Simulation summary

Q: What does WC give for a (110)-oriented RbCl2F surface (P4/mmm) (8.4 Å film)?
A: The ionization potential (IP) is 5.9 eV.

Q: What does GGA-PBEsol give for Sc2Co2Si (C2/c)?
A: The average volume per atom is 15 Å³/atom.

Q: What does MACE-MPA-0 (machine-learned potential) give for a neutral As vacancy (8-fold site) in CsZn4As3 (P4/mmm) (32-atom cell, from the pure elements)?
A: The ΔE_f is 1.3 eV.

Task: estimate the r²SCAN result for Eu2Se3S (Imm2).
Answer: mean density of states in a window of roughly ±0.4 eV centred on E_F 1.203 states/eV per atom, degree of spin polarisation around E_F 84.63 % and largest atomic spin magnetic moment 6.212 Bohr magnetons

Q: What does rSCAN give for Mg2TiCuZn2CdSi2 (Amm2) (remark: doubtful: it includes the strain energy of another functional's geometry)?
A: The formation energy is -0.2 eV atom⁻¹.

Q: What does HSE12 give for TaVFe (P4/nbm)?
A: The theoretical band gap is 0.0 eV.

Q: What does r2SCAN+SOC give for the point defect Si(Cu) in B2 PdCu (12.5% Si)?
A: The mean density of states in a window of roughly ±0.4 eV centred on E_F is 0.279 states/eV per atom.

Q: What does LDA give for Mg2YAg (Imm2)?
A: The mean density of states in a window of roughly ±0.4 eV centred on E_F is 0.576 states/eV per atom.